Simulation summary

Calculations on the gas-phase ion-pair formation e⁻ + BMe2(OH) → BMe(OH)⁺ + CH3⁻ + e⁻ with PBE0-D3(BJ)//ωB97X-D3(BJ) (remark: not checked against measurements) yield a thermochemical reaction threshold ΔE(0 K) of 10.61 eV. Calculations on the gas-phase ion-pair formation e⁻ + Ta(NtBu)(OH)3 → Ta(NtBu)(OH)2⁺ + OH⁻ + e⁻ with B2GP-PLYP-D3(BJ)//ωB97X-D3(BJ) (remark: not checked against measurements) yield a thermochemical reaction threshold ΔE(0 K) of 10.50 eV. With CCSD(T)//ωB97X-D3(BJ), we obtain for the gas-phase DEA reaction SiH2(NiPr2) + e⁻ → SiH(NiPr2) + H⁻ (remark: not checked against measurements) a thermochemical reaction threshold ΔE(0 K) of 1.37 eV. Calculations on the gas-phase reaction e + AlHBr → AlBr + H⁺ + 2e with ωB97M-V//ωB97X-D3(BJ) (remark: not checked against measurements) yield a thermochemical reaction threshold ΔE(0 K) of 14.81 eV. Calculations on the gas-phase reaction e + VI2 → VI + I⁺ + 2e with PBE0-D3(BJ)//ωB97X-D3(BJ) (remark: not checked against measurements; includes a large, rough spin-orbit shift) yield a thermochemical reaction threshold ΔE(0 K) of 13.64 eV. Calculations on the gas-phase electron-impact dissociative ionization e + RuO2H → Ru(O)H⁺ + O + 2e with r2SCAN-D4//ωB97X-D3(BJ) (remark: not checked against measurements; a ground state's spin is unsure) yield a thermochemical reaction threshold ΔE(0 K) of 14.66 eV. Calculations on the gas-phase dissociative ionization e⁻ + Rh(allyl)(CO) → Rh(CO)⁺ + allyl + 2 e⁻ with PBE0-D3(BJ)//ωB97X-D3(BJ) (remark: not checked against measurements) yield a thermochemical reaction threshold ΔE(0 K) of 10.60 eV. Calculations on the gas-phase dissociative ionization e⁻ + SiF3(StBu) → SiF3 + StBu⁺ (rearranged) + 2 e⁻ with ωB97M-V//ωB97X-D3(BJ) (remark: not checked against measurements) yield a thermochemical reaction threshold ΔE(0 K) of 10.45 eV.